* hafnium tin oxide HfSnO4 (I41md, no. 109), (110) facet, 7.2 Å film: HSE06@PBE theoretical band gap 4.00 eV
* HfZrO4 (Pmmn), (010) surface, 5.4 Å film: HSE03 theoretical band gap 3.78 eV
* ordered CdS0.5Se0.5(11-20) surface (R3m, no. 160), 6.3 Å film: DFT (PBE) theoretical band gap 1.63 eV
* titanium tantalum silicide TiTaSi2 (Immm, no. 71), (100) facet, 7.1 Å film: DFT (PBE) theoretical band gap 0.00 eV
* Fe2P-type Pt2Ge: DFT (PBEsol) theoretical band gap 0.00 eV
* zirconium titanium nitride Zr2TiN3 (I4/mmm, no. 139), (001) facet, 6.8 Å film: DFT (PBE) theoretical band gap 0.00 eV
* SnGeSSe (Pmc21): GLLB-SC theoretical band gap 0.84 eV
* wurtzite AlAs: HSE06@PBE theoretical band gap 2.35 eV; vs experiment: AlAs (F-43m): band gap 2.17 eV (298 K)
* LiNO2 (Imm2, no. 44): HSE06@PBE theoretical band gap 4.08 eV
* FeNiB (Ima2), (010) surface, 7.5 Å film: DFT-LDA theoretical band gap 0.00 eV
* Pb3SO6 (P21/m, no. 11): r2SCAN meta-GGA theoretical band gap 3.23 eV
* zirconium titanium carbide ZrTiC (R3m, no. 160), (11-20) facet, 8.0 Å film: DFT-LDA theoretical band gap 0.00 eV
* ordered GeS0.25Se0.25Te0.5 (Pm, no. 6), 2D slab, 2 layers: HSE06@PBE theoretical band gap 0.70 eV
* ordered Ga0.2Al0.8As(010) surface (Cm, no. 8), 8.0 Å film: r2SCAN meta-GGA theoretical band gap 1.49 eV
* niobium oxide Nb2O5 (Pmmn, no. 59), (010) facet, 12.9 Å film: HSE06@PBE theoretical band gap 3.09 eV; vs experiment: bulk Nb2O5 (U3O8 type): band gap 3.3 eV
* rock-salt PbSe: DFT (PBE) theoretical band gap 0.44 eV; vs experiment: band gap 0.26 eV (rocksalt, direct)
* TiMoWNiGe8 (Pm, no. 6): DFT (PBE) theoretical band gap 0.00 eV
* rock-salt MgS(001) surface (Fm-3m, no. 225), 7.8 Å film: HSE06@PBE theoretical band gap 3.81 eV
* lutetium fluoride LuF3 (P-3m1, no. 164), (10-10) facet, 13.4 Å film: HSE06@PBE theoretical band gap 9.50 eV
* ordered TiSi0.5Sn0.5(100) surface (Pmn21, no. 31), 3.8 Å film: DFT (PBE) theoretical band gap 0.00 eV
* GaAlPSb (P3m1), (11-20) surface, 4.1 Å film: HSE06+D3(BJ) theoretical band gap 2.26 eV
* ordered Sn0.5Ge0.5N(010) surface (Ima2, no. 46), 11.7 Å film: PBE0@PBE theoretical band gap 1.90 eV
* MgSiO3 (R32): HSE06@PBE theoretical band gap 6.79 eV; vs experiment: MgSiO3 (enstatite, Pbca): band gap 8.8 eV (300 K, normal-incidence specular reflectance)
* vanadium niobium sulfide VNbS4, 2D slab: DFT (PBE) theoretical band gap 0.00 eV